Task: estimate the PBEsol result for K<sub>3</sub>Tl<sub>2</sub>InI<sub>6</sub> (Cm, no. 8).
Answer: m<sub>e</sub>* 0.34 m0

Q: What does PBEsol give for RbCa<sub>2</sub>TaO<sub>5</sub> (Immm, no. 71)?
A: The m<sub>e</sub>* is 1.03 m0.

Task: estimate the r²SCAN+D3(BJ) result for Rb<sub>3</sub>Al<sub>2</sub>GaBi<sub>3</sub>H<sub>3</sub> (R3, no. 146).
Answer: m<sub>e</sub>* 0.05 m0

Q: What does r2SCAN give for Sc<sub>3</sub>CuO<sub>6</sub> (P-1, no. 2)?
A: The m<sub>e</sub>* is 1.59 m0.

Task: estimate the optB88-vdW result for Sc<sub>2</sub>Ga<sub>3</sub>N<sub>5</sub> (Imm2, no. 44) (remark: doubtful).
Answer: m<sub>e</sub>* 0.81 m0

Q: What does r2SCAN give for Au<sub>2</sub>MgSiS<sub>4</sub> (Pmn2<sub>1</sub>, no. 31) (remark: doubtful)?
A: The m<sub>e</sub>* is 0.58 m0.

Q: What does r²SCAN+rVV10 give for GaSc<sub>2</sub>In<sub>3</sub>N<sub>6</sub> (P3m1, no. 156)?
A: The m<sub>e</sub>* is 0.19 m0.

Task: estimate the PBEsol result for B<sub>7</sub>NP<sub>6</sub> (I-4m2, no. 119).
Answer: m<sub>e</sub>* 0.32 m0

Task: estimate the GLLB-SC result for CdZn<sub>2</sub>Te<sub>3</sub> (Cc, no. 9).
Answer: m<sub>e</sub>* 0.09 m0

Task: estimate the r2SCAN result for Cs2Rb2Li2BiSb (Pm).
Answer: m<sub>e</sub>* 0.19 m0

Q: What does PBEsol give for KIrS<sub>2</sub> (P-3m1, no. 164)?
A: The m<sub>e</sub>* is 0.43 m0.

Q: What does PBEsol give for Ba<sub>4</sub>TeO<sub>3</sub> (Pm-3m, no. 221)?
A: The m<sub>e</sub>* is 0.42 m0.

Q: What does r2SCAN give for HgZn<sub>2</sub>Te<sub>3</sub> (Imm2, no. 44)?
A: The m<sub>e</sub>* is 0.07 m0.

Q: What does MGGAC give for SrCaSF<sub>2</sub> (I4mm, no. 107) (periodic 1/1 multilayer)?
A: The m<sub>e</sub>* is 0.82 m0.

Q: What does PBEsol+D4 give for AuLi<sub>2</sub>PSe<sub>4</sub> (I-42m, no. 121) (remark: doubtful)?
A: The m<sub>e</sub>* is 0.24 m0.

Task: estimate the PBEsol result for CdZn<sub>3</sub>SiO<sub>6</sub> (R3m, no. 160).
Answer: m<sub>e</sub>* 0.13 m0

Task: estimate the vdW-DF-C09 result for CaMgSe<sub>2</sub> (P4/mmm, no. 123).
Answer: m<sub>e</sub>* 0.27 m0

Q: What does PBEsol give for ScInO3 (Pnma)?
A: The m<sub>e</sub>* is 0.42 m0.

Q: What does r²SCAN+rVV10 give for SrPbCd2O2S2 (P3m1)?
A: The m<sub>e</sub>* is 0.32 m0.

Task: estimate the EV93 result for Ba<sub>3</sub>MgO<sub>4</sub> (R-3c, no. 167).
Answer: m<sub>e</sub>* 0.60 m0

Q: What does LDA give for AgBSe<sub>2</sub> (I-42d, no. 122)?
A: The m<sub>e</sub>* is 0.21 m0.

Task: estimate the LDA result for Cd<sub>3</sub>Zn<sub>2</sub>Te<sub>5</sub> (I-4m2, no. 119).
Answer: m<sub>e</sub>* 0.05 m0

Q: What does optB86b-vdW give for Sb<sub>2</sub>ZrO<sub>5</sub> (Cmc2<sub>1</sub>, no. 36)?
A: The m<sub>e</sub>* is 0.72 m0.

Q: What does r2SCAN give for BaCa3Se4 (Cmmm) (remark: doubtful)?
A: The m<sub>e</sub>* is 0.42 m0.

Task: estimate the r2SCAN result for Be<sub>6</sub>ZnS<sub>2</sub>Se<sub>5</sub> (R3m, no. 160).
Answer: m<sub>e</sub>* 0.36 m0

Task: estimate the LDA result for Mg<sub>4</sub>CdSe<sub>5</sub> (R3m, no. 160).
Answer: m<sub>e</sub>* 0.14 m0

Q: What does HSE06 give for BeMg<sub>4</sub>S<sub>4</sub>Te (R3m, no. 160)?
A: The m<sub>e</sub>* is 0.27 m0.

Task: estimate the r2SCAN result for Rb2AuInBr4 (P2/m).
Answer: m<sub>e</sub>* 1.35 m0

Q: What does mTASK give for Cs<sub>3</sub>TaSe<sub>2</sub>Po<sub>2</sub> (Fmm2, no. 42)?
A: The m<sub>e</sub>* is 1.48 m0.

Task: estimate the rVV10 result for HfZrTi<sub>2</sub>S<sub>8</sub> (P3m1, no. 156) (remark: doubtful: the gap is so narrow that the bands may be inverted).
Answer: m<sub>e</sub>* 0.91 m0

Q: What does PBEsol give for La<sub>2</sub>YTl<sub>3</sub>S<sub>3</sub>TeSe<sub>2</sub> (P1, no. 1)?
A: The m<sub>e</sub>* is 0.69 m0.

Task: estimate the r²SCAN+D3(BJ)-ATM result for KCd<sub>2</sub>InTe<sub>2</sub>Se<sub>2</sub> (Fmm2, no. 42).
Answer: m<sub>e</sub>* 0.14 m0